First-principles data

Calculations on Zr3TiN (C2/m) with DFT-r2SCAN yield a density of states within about 0.4 eV of the Fermi energy of 0.932 states/eV per atom.
With DFT (LDA), we obtain for a neutral niobium-on-gold antisite in Au2Nb (I4/mmm) (calculated in a cell of 27 atoms) a density of states within about 0.4 eV of the Fermi energy of 0.685 states/eV per atom.
With DFT-PBEsol, we obtain for a neutral carbon interstitial defect in BiIn2Mg (P4/mmm) (calculated in a cell of 32 atoms) a density of states within about 0.4 eV of the Fermi energy of 0.428 states/eV per atom.
Calculations on B2 MnNi (Pm-3m) with DFT-HSE06 yield a density of states within about 0.4 eV of the Fermi energy of 0.130 states/eV per atom, a degree of spin polarisation around E_F of 98.39 % and a maximum atom-resolved spin moment of 4.072 μB.
With DFT-PBEsol, we obtain for Al substituting for Cu in CuNi2TeO6 (R3) (1 in 4) a density of states within about 0.4 eV of the Fermi energy of 0.366 states/eV per atom, a degree of spin polarisation around E_F of -42.33 %, a total spin moment per cell of 2.016 μB and a maximum atom-resolved spin moment of 1.401 μB.
Calculations on I2La (Cm) with r2SCAN+D3(BJ) yield a density of states within about 0.4 eV of the Fermi energy of 0.839 states/eV per atom.
Calculations on a neutral boron interstitial defect in CoInNiSb (Pmma) (calculated in a cell of 32 atoms) with DFT-HSE06 yield a density of states within about 0.4 eV of the Fermi energy of 0.321 states/eV per atom, a degree of spin polarisation around E_F of 2.28 % and a maximum atom-resolved spin moment of 1.674 μB.
Calculations on vanadium on the nickel site in L10 FeNi (6.25% V-doped) with DFT-r2SCAN (remark: doubtful) yield a density of states within about 0.4 eV of the Fermi energy of 0.655 states/eV per atom, a degree of spin polarisation around E_F of -56.50 %, a total spin moment per cell of 52.61 μB and a maximum atom-resolved spin moment of 2.937 μB.
Calculations on gallium on the platinum site (site 2 of 3) in Pt5Zn (P4/mmm) (site fraction 1/20) with DFT-HSE06 yield a density of states within about 0.4 eV of the Fermi energy of 0.669 states/eV per atom.
Calculations on palladium on the zirconium site in B2Zr (P-3m1) (site fraction 1/18) with GAM yield a density of states within about 0.4 eV of the Fermi energy of 0.167 states/eV per atom.
Calculations on gold on the platinum site (next to 3 Pt and 9 Rh) in Pt5Rh7 (C2/m) (6.67% Au-doped) with DFT-PBEsol yield a density of states within about 0.4 eV of the Fermi energy of 1.539 states/eV per atom.
Calculations on AlGaS2Te (Cm) with optB86b-vdW yield a density of states within about 0.4 eV of the Fermi energy of 0.129 states/eV per atom.
With HISS, we obtain for a neutral rhodium vacancy defect in Al6CoRh2Ru3 (Immm) (calculated in a cell of 24 atoms) a density of states within about 0.4 eV of the Fermi energy of 0.225 states/eV per atom.
Calculations on arsenic on the silicon site in Cu7Si (Fm-3m) (site fraction 1/4) with r2SCAN+SOC yield a density of states within about 0.4 eV of the Fermi energy of 0.263 states/eV per atom.
Calculations on aluminum on the germanium site (next to 3 Ge and 1 Sn) in Ge4Si3Sn7 (Cm) (site fraction 1/12) with vdW-DF3-opt2 yield a density of states within about 0.4 eV of the Fermi energy of 0.131 states/eV per atom.
With DFT-HSE06, we obtain for zirconium on the hafnium site (next to 6 N) in CHf2N2V (P3m1) (site fraction 1/8) (remark: doubtful: the cells may differ in a second way, such as a distortion that only some of them made, so their differences needn't come from the stated change) a density of states within about 0.4 eV of the Fermi energy of 0.266 states/eV per atom.
With optPBE-vdW, we obtain for Cu3Ni3S8 (R-3m) a density of states within about 0.4 eV of the Fermi energy of 0.666 states/eV per atom.
Calculations on Mn substituting for Ir (site 1 of 3) in MgSc6Ir5 (C2/m) (1 in 10) with HSE03 yield a density of states within about 0.4 eV of the Fermi energy of 0.402 states/eV per atom.
With DFT-HSE06, we obtain for hafnium on the tantalum site (site 2 of 4) in C6Ta4TiW (P3m1) (site fraction 1/16) a density of states within about 0.4 eV of the Fermi energy of 0.248 states/eV per atom.
Calculations on cadmium on the aluminum site in Al2Co2Si (P-3m1) (site fraction 1/12) with DFT-PBEsol yield a density of states within about 0.4 eV of the Fermi energy of 0.606 states/eV per atom.
Calculations on PbPd2Sc2 (P4/mbm) with DFT-r2SCAN yield a density of states within about 0.4 eV of the Fermi energy of 0.517 states/eV per atom.
Calculations on Ag substituting for Au in SrCaAuSi3 (Fmmm) (1 in 4) with DFT-r2SCAN yield a density of states within about 0.4 eV of the Fermi energy of 0.190 states/eV per atom.
Calculations on palladium on the rhodium site in Al6Co2Ni3Rh (P4mm) (site fraction 1/4) with BEEF-vdW yield a density of states within about 0.4 eV of the Fermi energy of 0.463 states/eV per atom, a degree of spin polarisation around E_F of 0.53 % and a maximum atom-resolved spin moment of 0.041 μB.
Calculations on a neutral nickel vacancy defect (next to 1 Ge and 11 Ni) in GeNi8 (I4/mmm) (calculated in a cell of 27 atoms) with DFT-PBEsol yield a density of states within about 0.4 eV of the Fermi energy of 1.502 states/eV per atom, a total spin moment per cell of 6.641 μB and a maximum atom-resolved spin moment of 0.390 μB.